{"compound": "Sn2ZrPb3O9", "space_group": "Pmm2", "system": "+0.5% equibiaxial strain in (001)", "method": "r2SCAN meta-GGA", "strain energy per atom [meV/atom]": 0.573, "half-trace of the in-plane stress tensor (compression negative) [GPa]": 1.308}
{"compound": "Al2NiRu", "space_group": "P4/mmm", "system": "uniaxial [001] strain of +2.4%", "method": "DFT (PBE)", "remark": "doubtful: it includes the strain energy of another functional's geometry", "strain energy per atom [meV/atom]": -2.272}
{"compound": "zinc-blende SnGe", "system": "uniaxial [111] strain of +1%", "method": "GFN1-xTB (tight binding)", "strain energy per atom [meV/atom]": 0.597, "σ (uniaxial, tension positive) [GPa]": 0.697}
{"compound": "Pt3CoGe4", "space_group": "Pm", "system": "+1.5% equibiaxial strain in (001)", "method": "DFT (PBE)", "strain energy per atom [meV/atom]": 4.789, "half-trace of the in-plane stress tensor (compression negative) [GPa]": 3.306}
{"compound": "Ga3P2Sb", "space_group": "P3m1", "system": "-1% equibiaxial strain in (0001)", "method": "PET-OMAD-S (machine-learned potential)", "strain energy per atom [meV/atom]": 2.129, "half-trace of the in-plane stress tensor (compression negative) [GPa]": -1.478}
{"compound": "AlRuLa2O6", "space_group": "I4/m", "system": "uniaxial [001] strain of +1.2%", "method": "MACE-MPA-0 (machine-learned potential)", "strain energy per atom [meV/atom]": 1.088, "σ (uniaxial, tension positive) [GPa]": 2.396}
{"compound": "silica", "space_group": "C2/c", "system": "uniaxial [001] strain of +1.5%", "method": "BKS (force field)", "remark": "doubtful: it relaxed to a cell whose proportions differ from the given one's by over 8%", "strain energy per atom [meV/atom]": 0.715, "σ (uniaxial, tension positive) [GPa]": 1.142}
{"compound": "TiHfSr2O6", "space_group": "Fm-3m", "system": "+0.8% equibiaxial strain in (111)", "method": "MACE-MPA-0 (machine-learned potential)", "strain energy per atom [meV/atom]": 1.647, "half-trace of the in-plane stress tensor (compression negative) [GPa]": 2.486}
{"compound": "ZrCu", "space_group": "Cm", "system": "under biaxial strain of +2.4% in the (100) plane, other dimensions fixed", "method": "EAM (force field)", "remark": "doubtful: it relaxed to a cell whose proportions differ from the given one's by over 8%", "strain energy per atom [meV/atom]": 16.13, "half-trace of the in-plane stress tensor (compression negative) [GPa]": 5.847}
{"compound": "Sn2GeSi", "space_group": "P-4m2", "system": "uniaxial [110] strain of -0.5%", "method": "r2SCAN meta-GGA", "strain energy per atom [meV/atom]": 0.177, "σ (uniaxial, tension positive) [GPa]": -0.364}
{"compound": "Pb2SeTe", "space_group": "Pmc21", "system": "+1.5% equibiaxial strain in (100)", "method": "GFN1-xTB (tight binding)", "strain energy per atom [meV/atom]": 1.732, "half-trace of the in-plane stress tensor (compression negative) [GPa]": 0.597}
{"compound": "Ge3Si", "space_group": "C2/m", "system": "-0.8% equibiaxial strain in (100)", "method": "PET-OMAD-S (machine-learned potential)", "strain energy per atom [meV/atom]": 1.383, "half-trace of the in-plane stress tensor (compression negative) [GPa]": -1.279}